[r²SCAN+D3(BJ)] GeSbSe in C2/m, #12 (remark: doubtful: the gap is so narrow that the bands may be inverted): harmonic mean of the directional hole effective masses = 0.236 m0
[PBEsol] AsB4P2Sb in Pmm2, #25, substitutional Ge on the B site (next to 2 P and 2 Sb), 1 in 16: substitution energy = 2.2 eV
[HISS] ordered In0.75Al0.25As (11-20) in P3m1, #156, 6.3 Å film: conduction band minimum below the vacuum level = 4.1 eV
[vdW-DF-C09] lithium copper tantalum selenide (LiCu2TaSe4) in P-42m, #111, substitutional Hf on the Ta site, 1 in 4 (remark: doubtful: it includes the strain energy of another functional's geometry): substitution energy = -0.4 eV